LAK + Boltzmann transport with a constant mean free path run on Pt5AgSi (P4/mmm), r2SCAN structure (remark: the same calculation in r2SCAN missed its lab check; the mean Hall coefficient's sign depends on the scattering that is assumed; may not be converged) finished: ordinary RH at 295 K (H ∥ a, low-field limit, negative if electron-like) = 0.601 ×10⁻¹⁰ m³/C, ordinary part of the weak-field Hall coefficient at 295 K for H//c (RH < 0 if electron-like) = 0.363 ×10⁻¹⁰ m³/C, orientationally averaged weak-field ordinary Hall coefficient at 295 K = 0.522 ×10⁻¹⁰ m³/C
ωB97M-V//PBE0-D3(BJ) run on the gas-phase reaction PH2(hmds) → PH + SiMe3(NHSiMe3), hmds: bis(trimethylsilyl)amido (remark: not checked against measurements; the products need a change of spin) finished: Δ‡H at 298 K (one step) = 228.2 kJ/mol, ΔG‡ (298 K, 1 bar), one step = 227 kJ/mol, ΔG‡ (500 K, 1 bar), one step = 226 kJ/mol, ΔG‡ (700 K, 1 bar), one step = 226 kJ/mol
scalar-relativistic r2SCAN run on an isolated pair of neutral Te and Xe atoms, lowest electronic state found, spin-unrestricted finished: total spin squared ⟨S²⟩ at an interatomic distance of 0.8 Å = 6.01, total spin squared ⟨S²⟩ at an interatomic distance of 0.9 Å = 1.01, total spin squared ⟨S²⟩ at an interatomic distance of 1 Å = 0.00, total spin squared ⟨S²⟩ at an interatomic distance of 1.1 Å = 0.00, total spin squared ⟨S²⟩ at an interatomic distance of 1.2 Å = 0.00, total spin squared ⟨S²⟩ at an interatomic distance of 1.3 Å = 0.00
HSE06 (partly with r2SCAN force constants) + T-matrix and Boltzmann transport run on cubic In2O3, Pt_In, S6-symmetric In site, charge +1, no free-carrier scattering, 1e20 defects/cm³ (remark: the same calculation in r2SCAN missed its lab check on dopants that give free carriers; the defect's scattering is probably a little low) finished: average phonon-defect scattering rate at 0.5 THz = 0.023 ns⁻¹, average phonon-defect scattering rate at 1 THz = 0.32 ns⁻¹, average phonon-defect scattering rate at 1.5 THz = 1.5 ns⁻¹, average phonon-defect scattering rate at 2 THz = 4.3 ns⁻¹, average phonon-defect scattering rate at 3 THz = 17 ns⁻¹, average phonon-defect scattering rate at 4 THz = 32 ns⁻¹
DD-RSH-CAM run on zinc-blende AlAs (F-43m), Ti on Al's site (remark: this method missed its lab check on levels) finished: no-phonon line energy for hole trapping by the defect in charge state -1 = 1.70 eV, lattice reorganization energy λ (h⁺ capture, initial q = -1) = 0.17 eV, mean phonon energy of the q → q + 1 hole-capture transition with q = -1 = 40 meV, Huang–Rhys factor (lower bound) for hole capture in the -1 charge state = 4.3, ΔEb (classical, nonradiative hole capture, q = -1) = 3.41 eV, emission peak energy for radiative hole capture in charge state -1 = 1.53 eV
harmonic transition-state theory on optB88-vdW//rev-vdW-DF2 run on the reaction MoO2I* → MoO2* + I* on Mo(110) (remark: the same calculation in rev-vdW-DF2 missed its lab check on barriers) finished: log10 of the reverse rate constant in s⁻¹ at 300 °C, per site at unit coverages = 10.0
r2SCAN ΔSCF on r2SCAN+rVV10 geometries run on dehydrated a-SiO2 surface carrying free OH groups (1.4 per nm²) alongside strained, exposed Si atoms, Hf atom (bonded to 4 F, and to 3 O of the surface) of intact adsorbed HfF4, coverage 0.69 per nm² (remark: not checked against measurements; one small patch, and a learned potential made the glass; the surface is metastable, as it has a lower form; partly dissociated, with a bond stretched by over 18%; at best metastable, as a reacted form is lower; less sure for a transition metal in a compound) finished: XPS chemical shift of Hf 4f7/2 vs. Hf bonded to 4 F in HfF4(g) = -1.40 eV, ΔBE_initial(Hf 4f7/2) vs. Hf bonded to 4 F in HfF4(g) = 0.05 eV, final-state effect on the Hf 4f7/2 core-electron binding energy shift from Hf bonded to 4 F in gaseous HfF4 = -1.45 eV
r2SCAN on r2SCAN+rVV10 geometries run on Si30B8O72 glass (a borosilicate with cation ratio B:Si = 4:15), reaction B-O + HF → B-F + H-O of one molecule with one B-O bond, at one 1.37 Å bond picked for a low transition state, with the attacked B bonded to 3 O, and the leaving O to 1 B and 1 Si at an angle of 124° to the bond (remark: barely checked against measurements; the glass is a bond-switching model; probably about 0.2 eV too low, to judge by coupled cluster on molecules) finished: saddle-point energy (isolated molecule + pristine glass taken as zero) = 0.43 eV, ETS − E(lowest state of the molecule beside the bond) = 0.88 eV
DD-RSH-CAM run on zinc-blende BP (F-43m), Ni on B's site (remark: this method missed its lab check on levels) finished: zero-phonon transition energy for electron capture by the q = 0 defect = 0.98 eV, reorganization energy for electron capture by the q = 0 defect = 0.13 eV, ⟨ħω⟩ (e⁻ capture, initial q = 0) = 81 meV, lower bound to the Huang-Rhys S factor for electron capture at a centre in charge state 0 = 1.6, classical nonradiative multiphonon (NMP) barrier for electron capture in charge state 0 = 1.37 eV, peak photon energy emitted if electron capture by the 0 charge state is radiative = 0.85 eV
ωB97M-V/SMD//B3LYP-D4 run on aq. reaction producing SiH2F(OH) + SbH3 from HF + SiH2(OH)(SbH2), undissociated molecules at 1 mol/L in pure water, no explicit solvent (remark: checked against only a few measurements; the continuum hydrates HF too weakly) finished: G(products) − G(reactants) at 25 °C = -119.9 kJ/mol, electronic energy of reaction = -111.7 kJ/mol
HISS run on SiO2 on (001)-oriented Si (structure model 2), Si dangling bond (backed by three Si, a centre of the Pb family) near the interface, 1.1 Å into the Si from interface 1, Fermi level at the VBM of Si, against H2 molecules (remark: one site in one model; not checked against measurements) finished: formation energy in charge state +1, referenced to the H-passivated site = 1.15 eV, formation energy in charge state 0, referenced to the H-passivated site = 1.15 eV, formation energy in charge state -1, referenced to the H-passivated site = 2.46 eV
PBEsol on r2SCAN geometries run on Na interstitial in a-Y2Si2O7, charge +1, mean over cells (remark: not checked against measurements; a learned potential made the glass; a lower path may be missing) finished: activation barrier for moving 10 Å from the ground-state site = 2.45 eV
r2SCAN+rVV10 run on TiN(111) surface with 1 ML of F at the lattice positions of the next N layer, reaction F* + aniline → NHPh* + HF, 0.93 nm² cell finished: dTS(H–F) of the bond formed in the reaction = 1.00 Å, dTS(N–Ti) of the bond formed in the reaction = 2.22 Å, dTS(H–N) of the bond cleaved in the reaction = 1.50 Å, smallest of the 3 scissile fluorine–titanium bond distances at the transition state = 2.49 Å, longest fluorine–titanium distance in the transition state among the 3 such bonds broken in the reaction = 3.89 Å, lower limit of the transition-state imaginary frequency = 141 cm-1
ωB97M-V/SMD//B3LYP-D4 run on the aqueous cleavage of the Si-Cl bond of Si(OSiH3)(OH)2-Cl (a cluster model of SiO2 with leftover Cl) by water (helped by HF), 3 further explicit waters, etchant at 1 mol/L, associative path (remark: this method missed its lab check; the change with temperature is unreliable) finished: overall free-energy barrier ΔG‡ (80 °C, largest climb from the reactants or any earlier minimum) = 56.1 kJ/mol, log10 of the pseudo-first-order Eyring rate constant per bond in s⁻¹ at 80 °C and 1 mol/L etchant = 4.6
rev-vdW-DF2//r2SCAN+rVV10 run on a-Si3N4 with an areal density of 4.3 per nm² for NH2 and 4.3 per nm² for NH, reaction [C2H3O2]* + Ru(C6H6)(chd) → [C2H3O2]Ru(C6H6)* + chd (Ru(C6H6)(chd) = (benzene)(1,3-cyclohexadiene)ruthenium) at a full inhibitor layer of acetic acid (bound by AcOH + NH2* → C2H3O2* + NH3; 4.3 per nm²), less one molecule per cell,, 1.16 nm² cell (remark: not checked against measurements; its edge-sharing tetrahedra may be unusually reactive; one patch of a glass that a learned potential made; the slab has a lower form) finished: reaction energy including product desorption, relative to the separated reactants = 2.29 eV
transition-state theory on optB88-vdW//r2SCAN+rVV10 run on bare (0001) face of ruthenium, reaction [CH3O3S]* + HfCp(NMe2)3 → NMe2* + [CH3O3S]Hf(C5H5)(NMe2)2* (HfCp(NMe2)3 = (cyclopentadienyl)tris(dimethylamido)hafnium) at a full inhibitor layer of methanesulfonic acid (bound by MeSO3H → CH3SO3* + ½ H2; 5.7 per nm²), 1.57 nm² cell, gas at 10 Pa (remark: not checked against measurements; from a constrained structure, not a true saddle; its electronic state is in doubt; with estimated vibrations) finished: log k (base 10, k in s⁻¹) for the surface reaction from the adsorbed state at 250 °C = -51.4